DFT results

| crystal | symmetry | system | method | remark | result |
|---|---|---|---|---|---|
| adsorbate-free Ta(110) surface | - | ordered monolayer of the amine C10H6F17N (R-NH2 → RNH2*, R = 1H,1H,2H,2H-perfluorodecyl), grafting density 3.26 molecules/nm², 1 per simulation cell | r²SCAN+rVV10 on rev-vdW-DF2 geometries | this kind of calculation missed its lab check; such changes were mostly too negative | change in work function on coating -1.41 eV |
| elementary step Ti(C6H6)2* → Ti(C6H6)* + C6H6* over Si/Ti-terminated C54-TiSi2(131) with lattice axes ordered a < b < c | - | - | rev-vdW-DF2 | the saddle is mainly another motion than the bond's breaking | Ti-C distance in the transition state (breaking bond) 2.32 Å; magnitude of the transition state's imaginary frequency (rigid slab) 147 cm-1; net Bader charge on the adsorbate in the transition state 0.02 e; zero-point correction to the forward barrier -0.05 eV |
| TiAl3 | I4/mmm, no. 139 | vacancy-assisted Os migration, starting from an Os_Al–V_Al pair, whose minimum-energy arrangement puts Os on the Ti sublattice | r2SCAN | not checked against measurements; activation energies built on it missed their lab check | migration barrier (within the (001) plane) 1.76 eV; upper bound on the migration barrier (in all three dimensions) 2.17 eV; top of the highest hop in which the guest moves (above the lowest guest-vacancy pair) 1.76 eV |
| In-Zn-O in the amorphous phase (In:Zn at. ratio 2:1) | - | Zn atom (bonded to 3 O and 1 H; to 4 O without the defect; 1.75 Å from the defect) at interstitial H (charge -1; as H on metal; nearest metals Zn at 1.6 Å, Zn at 1.8 Å, Zn at 2.9 Å, In at 2.9 Å and In at 3.1 Å) | r2SCAN | not checked against measurements; a learned potential made the glass; usually not the lowest form at this charge; without the cell's charged background, about 0.2 eV higher per unit of positive charge; with the core hole its sign may differ | initial-state Zn 1s binding-energy shift (relative to its element's mean in the defect-free film) 0.04 eV; initial-state Zn 1s binding-energy shift (relative to the same atom without the defect) 0.02 eV |
| amorphous La2Si2O7 | - | reaction Si-O + H2S → Si-SH + H-O of one molecule with one Si-O bond, at one 1.61 Å bond picked for a low transition state, with the attacked Si bonded to 4 O, and the leaving O to 1 Si and 2 La at angles of 99° and 109° to the bond | PBE0-D3(BJ) on r²SCAN+rVV10 geometries | not checked against measurements; a learned potential made the glass; other bonds change too; the search is unsure in glasses with a metal | energy of the molecule beside the bond before it reacts (relative to the free gas and the empty glass) 0.91 eV |
| amorphous InGaZnO4 surface at a coverage of 6.9 OH per nm² | - | surface Ga atom (bonded to 3 O, and to N of the adsorbate; 1.2 Å below the adsorbate-free surface's top heavy atom) beside the adsorbed product of the step O-Ti(NMe2)3* + H2O → O-Ti(NMe2)2(OH)* + HNMe2 (earlier: Ti(NMe2)4 binds at O-H and loses NMe2 as HNMe2), surface concentration Γ = 0.86 nm⁻² | HSE06 ΔSCF on r²SCAN+rVV10 geometries | its lab check passed, but had no case like this; one small patch, and a learned potential made the glass; the surface is metastable, as it has a lower form; its calibration, in a metal, may not carry over; the product may have lower forms | core-level Ga 2p3/2 binding energy (from the vacuum level of the adsorbate-free surface, calibrated to one measured line) 1122.12 eV |
| initially bare Cu(111), then modified (added H: 27.3 per nm²) | - | recoil ejection of H from the surface, kick along the outward normal to the H atom, which has 3 H-Cu bonds to the surface and is outermost, 0.66 nm² cell at 0 K | PBEsol on r²SCAN geometries | the same calculation in r2SCAN missed its lab check on differences between elements' cohesive energies | frozen-atom removal energy (to take neutral H far away with every atom frozen) 2.61 eV |
| Zr(NEtMe)4 adsorbed on a free monolayer of WS2 | - | coverage 0.72 per nm², intact | HSE06-D3//r²SCAN+rVV10 | not checked against measurements | adsorption energy (negative if bound) -1.29 eV |